First-principles data

| compound | case | theory | remark | maximum gap diameter in the layer after loss of its most weakly bound molecule [angstrom] |
|---|---|---|---|---|
| amorphous MoO3 surface bearing 4.1 OH groups per square nanometer, a model of the native oxide on Mo metal | full inhibitor layer of bis(dimethylamino)dimethylsilane (bound by SiMe2(NMe2)2 + H* → SiC4H12N* + C2H7N), A = 1.46 nm², θ = 2.0 molecules nm⁻² | r2SCAN+rVV10 | one patch of a glass that a learned potential made; the layer with a gap isn't in its best packing; this layer may not form | 5.5 |